Computed values

At the r2SCAN with semicore states level, the 24 Ga atoms in a-InGaZnO4 obtained at a quenching rate of 270 K ps⁻¹ (quenched, defect-free, sample ID 4) (remark: such values missed their lab check; a learned potential made the glass) shows an average magnitude of the ⁷¹Ga quadrupole coupling constant C_Q over all Ga atoms of 16.6 MHz, a ⁷¹Ga QCC C_Q (mean magnitude over the 12 atoms with oxygen coordination number 4) of 17.0 MHz and a ⁷¹Ga QCC C_Q (mean magnitude over the 11 atoms with oxygen coordination number 5) of 15.3 MHz.